1. RhIrP (F-43m): DFT-r2SCAN unscreened plasma frequency 7.46 eV, √⟨v_F²⟩ 10.5 ×10⁵ m/s, bulk resistivity × electron mean free path 9.33 ×10⁻¹⁶ Ω m²
2. intermetallic Zn28In (I-43m): DFT-r2SCAN unscreened plasma frequency 7.92 eV, √⟨v_F²⟩ 11.6 ×10⁵ m/s, bulk resistivity × electron mean free path 9.67 ×10⁻¹⁶ Ω m²
3. Sc4CuAuC2 (scandium copper gold carbide) (P-6m2): DFT-r2SCAN unscreened plasma frequency 2.90 eV, √⟨v_F²⟩ 3.11 ×10⁵ m/s, bulk resistivity × electron mean free path 19.3 ×10⁻¹⁶ Ω m², lowest free-carrier plasma energy 2.20 eV, maximum plasma energy ħω_p 3.19 eV, ρλ product along the best axis 16.0 ×10⁻¹⁶ Ω m²
4. Na15Sn4 (I-43d): DFT-r2SCAN unscreened plasma frequency 1.01 eV, √⟨v_F²⟩ 1.35 ×10⁵ m/s, bulk resistivity × electron mean free path 73.0 ×10⁻¹⁶ Ω m²
5. intermetallic CaY2Cu3 (P4/mmm): DFT-r2SCAN unscreened plasma frequency 4.87 eV, √⟨v_F²⟩ 5.64 ×10⁵ m/s, bulk resistivity × electron mean free path 12.5 ×10⁻¹⁶ Ω m², lowest free-carrier plasma energy 4.07 eV, maximum plasma energy ħω_p 5.23 eV, ρλ product along the best axis 11.0 ×10⁻¹⁶ Ω m²
6. L12 Pt3Ag (Pm-3m): DFT-r2SCAN unscreened plasma frequency 6.35 eV, √⟨v_F²⟩ 5.28 ×10⁵ m/s, bulk resistivity × electron mean free path 7.19 ×10⁻¹⁶ Ω m²
7. intermetallic VCrRuAl (F-43m): DFT-r2SCAN unscreened plasma frequency 3.29 eV, √⟨v_F²⟩ 3.08 ×10⁵ m/s, bulk resistivity × electron mean free path 15.7 ×10⁻¹⁶ Ω m², spin polarization of the current -100 %
8. FeIrCuGa (F-43m): DFT-r2SCAN unscreened plasma frequency 5.28 eV, √⟨v_F²⟩ 5.30 ×10⁵ m/s, bulk resistivity × electron mean free path 13.1 ×10⁻¹⁶ Ω m², spin polarization of the current 91 %
9. Zr2RuB6 (zirconium ruthenium boride) (Pbam): DFT-r2SCAN unscreened plasma frequency 3.18 eV, √⟨v_F²⟩ 4.26 ×10⁵ m/s, bulk resistivity × electron mean free path 21.8 ×10⁻¹⁶ Ω m², lowest free-carrier plasma energy 3.08 eV, maximum plasma energy ħω_p 3.34 eV, ρλ product along the best axis 19.7 ×10⁻¹⁶ Ω m²
10. intermetallic Y3PdAl3Sn2 (P-62m): DFT-r2SCAN unscreened plasma frequency 3.17 eV, √⟨v_F²⟩ 4.48 ×10⁵ m/s, bulk resistivity × electron mean free path 24.3 ×10⁻¹⁶ Ω m², lowest free-carrier plasma energy 2.69 eV, maximum plasma energy ħω_p 3.39 eV, ρλ product along the best axis 21.3 ×10⁻¹⁶ Ω m²
11. intermetallic BaCuZn (C2/m): DFT-r2SCAN unscreened plasma frequency 3.25 eV, √⟨v_F²⟩ 4.10 ×10⁵ m/s, bulk resistivity × electron mean free path 21.5 ×10⁻¹⁶ Ω m², lowest free-carrier plasma energy 2.18 eV, maximum plasma energy ħω_p 4.30 eV, ρλ product along the best axis 13.8 ×10⁻¹⁶ Ω m²
12. CrFe2Ru (P4/mmm): DFT-r2SCAN unscreened plasma frequency 5.20 eV, √⟨v_F²⟩ 3.72 ×10⁵ m/s, bulk resistivity × electron mean free path 7.43 ×10⁻¹⁶ Ω m², lowest free-carrier plasma energy 5.18 eV, maximum plasma energy ħω_p 5.24 eV, ρλ product along the best axis 7.05 ×10⁻¹⁶ Ω m²